Q: What does ωB97M-V//ωB97X-D3(BJ) give for the gas-phase dissociation AuMe⁺ → Au⁺ + CH3 (remark: not checked against measurements; unsure, as CCSD(T) disagrees)?
A: The reaction energy for dissociation at 0 K is 2.22 eV.

Q: What does ωB97M-V//ωB97X-D3(BJ) give for the gas-phase dissociation Ru(EtCp)Et(CO)⁺ → RuEt(CO) + EtCp⁺ (remark: not checked against measurements; a ground state's spin is unsure)?
A: The reaction energy for dissociation at 0 K is 5.14 eV.

Task: estimate the ωB97M-V//ωB97X-D3(BJ) result for the gas-phase dissociation Ga(acac)2⁺ → Ga(acac)⁺ + acac (acac: acetylacetonato) (remark: not checked against measurements).
Answer: reaction energy for dissociation at 0 K 5.30 eV

Task: estimate the ωB97M-V//ωB97X-D3(BJ) result for the gas-phase dissociation Fe(OAc)2⁺ → Fe(OAc) + OAc⁺ (rearranged) (remark: not checked against measurements; a ground state's spin is unsure).
Answer: reaction energy for dissociation at 0 K 4.40 eV

Q: What does ωB97M-V//ωB97X-D3(BJ) give for the gas-phase dissociation CH3CF=CH2⁺ → CH3CFCH⁺ + H (parent molecule: 2-fluoropropene) (remark: not checked against measurements)?
A: The reaction energy for dissociation at 0 K is 4.40 eV.

Q: What does ωB97M-V//ωB97X-D3(BJ) give for the gas-phase dissociation GaH3(OMe2)⁺ → GaH3⁺ (as loosely held pieces) + Me2O (remark: not checked against measurements)?
A: The reaction energy for dissociation at 0 K is 1.95 eV.

Task: estimate the ωB97M-V//ωB97X-D3(BJ) result for the gas-phase dissociation Al(iBu)Cl2⁺ → AlCl2⁺ + iBu (remark: not checked against measurements).
Answer: reaction energy for dissociation at 0 K 1.98 eV

Q: What does ωB97M-V//ωB97X-D3(BJ) give for the AlBrI⁺ + Br dissociation pathway of isolated AlBr2I⁺ (remark: not checked against measurements)?
A: The reaction energy for dissociation at 0 K is 1.64 eV.

Q: What does ωB97M-V//ωB97X-D3(BJ) give for the gas-phase dissociation YCl3(C2H4)⁺ (in loosely held pieces) → YCl3⁺ + C2H4 (remark: not checked against measurements; DFT may falsely share the charge between the ion's pieces)?
A: The reaction energy for dissociation at 0 K is 1.40 eV.

Task: estimate the ωB97M-V//ωB97X-D3(BJ) result for the gas-phase dissociation Mg(OH)(OtBu)⁺ → Mg(OtBu) + OH⁺ (remark: not checked against measurements).
Answer: reaction energy for dissociation at 0 K 8.87 eV

Task: estimate the ωB97M-V//ωB97X-D3(BJ) result for the gas-phase dissociation MoOCl(OEt)⁺ → MoO(OEt) + Cl⁺ (remark: not checked against measurements).
Answer: reaction energy for dissociation at 0 K 9.16 eV

Q: What does ωB97M-V//ωB97X-D3(BJ) give for the gas-phase dissociation InBr3(thf)⁻ → InBr3⁻ + THF (thf: tetrahydrofuran) (remark: not checked against measurements)?
A: The reaction energy for dissociation at 0 K is 0.27 eV.

Task: estimate the ωB97M-V//ωB97X-D3(BJ) result for the gas-phase dissociation AuMe(PF3)⁻ → AuMe⁻ + PF3 (remark: not checked against measurements).
Answer: reaction energy for dissociation at 0 K 1.32 eV

Task: estimate the ωB97M-V//ωB97X-D3(BJ) result for the gas-phase dissociation c-C4H2F6⁺ (rearranged) → C4HF6 (SMILES FC1(F)[CH]C(F)(F)C1(F)F) + H⁺ (parent molecule: 1,1,2,2,3,3-hexafluorocyclobutane) (remark: not checked against measurements).
Answer: reaction energy for dissociation at 0 K 7.16 eV

Q: What does ωB97M-V//ωB97X-D3(BJ) give for the gas-phase dissociation TaMeCl4⁺ → TaMeCl3⁺ + Cl (remark: not checked against measurements)?
A: The reaction energy for dissociation at 0 K is 1.52 eV.

Q: What does ωB97M-V//ωB97X-D3(BJ) give for the gas-phase dissociation Al(C5Me5)Me2⁻ (rearranged) → AlMe2 + C5Me5⁻ (remark: not checked against measurements; the ion is at best metastable)?
A: The reaction energy for dissociation at 0 K is 1.78 eV.

Task: estimate the ωB97M-V//ωB97X-D3(BJ) result for the gas-phase dissociation InCl(NMe3)⁺ → InCl + NMe3⁺ (remark: not checked against measurements).
Answer: reaction energy for dissociation at 0 K 0.53 eV

Q: What does ωB97M-V//ωB97X-D3(BJ) give for the gas-phase dissociation ZrCl3(OEt)⁺ → ZrCl2(OEt)⁺ + Cl (remark: not checked against measurements)?
A: The reaction energy for dissociation at 0 K is 1.78 eV.

Q: What does ωB97M-V//ωB97X-D3(BJ) give for the gas-phase dissociation Ni(CO)3(CNMe)⁺ → Ni(CO)2(CNMe)⁺ + CO (CNMe: methyl isocyanide) (remark: not checked against measurements; far from the other functionals; the double hybrid and the other functionals disagree)?
A: The reaction energy for dissociation at 0 K is 0.65 eV.

Task: estimate the ωB97M-V//ωB97X-D3(BJ) result for the gas-phase dissociation TaF5(PMe3)⁻ → TaF4(PMe3) + F⁻ (remark: not checked against measurements).
Answer: reaction energy for dissociation at 0 K 3.51 eV

Task: estimate the ωB97M-V//ωB97X-D3(BJ) result for the gas-phase dissociation RuO(OH)⁺ → RuO⁺ + OH (remark: not checked against measurements; a ground state's spin is unsure).
Answer: reaction energy for dissociation at 0 K 3.82 eV

Task: estimate the ωB97M-V//ωB97X-D3(BJ) result for the gas-phase dissociation PhPO3H2⁻ → C6H6O3P⁻ (SMILES [O]P(=O)(O)c1ccccc1) + H (parent molecule: phenylphosphonic acid) (remark: not checked against measurements; the ion is at best metastable).
Answer: reaction energy for dissociation at 0 K 0.55 eV

Q: What does ωB97M-V//ωB97X-D3(BJ) give for the gas-phase dissociation Ru(dmbd)⁻ → Ru⁻ + dmbd (dmbd: 2,3-dimethylbutadiene) (remark: not checked against measurements; an atom's spin-orbit lowering may be too small)?
A: The reaction energy for dissociation at 0 K is 1.66 eV.

Q: What does ωB97M-V//ωB97X-D3(BJ) give for the gas-phase dissociation HNMe2⁺ → NHMe⁺ (rearranged) + CH3 (parent molecule: dimethylamine) (remark: not checked against measurements)?
A: The reaction energy for dissociation at 0 K is 1.18 eV.

Task: estimate the ωB97M-V//ωB97X-D3(BJ) result for the gas-phase dissociation AlMe2(NEt2)⁺ → AlMe2 + NEt2⁺ (rearranged) (remark: not checked against measurements).
Answer: reaction energy for dissociation at 0 K 1.77 eV

Q: What does ωB97M-V//ωB97X-D3(BJ) give for loss of Br⁻ from gaseous MnBr(CO)⁻ to give Mn(CO) (remark: not checked against measurements; spin-contaminated; the ion may have a lower form; a ligand is only loosely held, with no true bond)?
A: The reaction energy for dissociation at 0 K is 1.19 eV.

Q: What does ωB97M-V//ωB97X-D3(BJ) give for loss of Cl⁻ from gaseous ZrF2Cl2⁻ to give ZrF2Cl (remark: not checked against measurements)?
A: The reaction energy for dissociation at 0 K is 2.61 eV.

Q: What does ωB97M-V//ωB97X-D3(BJ) give for the gas-phase dissociation GaCl3(OMe2)⁻ (in loosely held pieces) → GaCl2(OMe2) + Cl⁻ (remark: not checked against measurements)?
A: The reaction energy for dissociation at 0 K is 1.97 eV.

Task: estimate the ωB97M-V//ωB97X-D3(BJ) result for the gas-phase dissociation Ge(CH2SiMe3)Cl3⁻ → GeCl3⁻ + CH2SiMe3 (remark: not checked against measurements).
Answer: reaction energy for dissociation at 0 K 0.86 eV

Q: What does ωB97M-V//ωB97X-D3(BJ) give for the gas-phase dissociation CClBrI2⁻ → CClI2⁻ + Br (remark: not checked against measurements)?
A: The reaction energy for dissociation at 0 K is 1.72 eV.

Q: What does ωB97M-V//ωB97X-D3(BJ) give for the gas-phase dissociation nBuNH2⁺ → nBu + NH2⁺ (parent molecule: butylamine) (remark: not checked against measurements)?
A: The reaction energy for dissociation at 0 K is 6.17 eV.

Q: What does ωB97M-V//ωB97X-D3(BJ) give for the gas-phase dissociation Mo(O)MeCl⁻ → MoMeCl + O⁻ (remark: not checked against measurements)?
A: The reaction energy for dissociation at 0 K is 6.72 eV.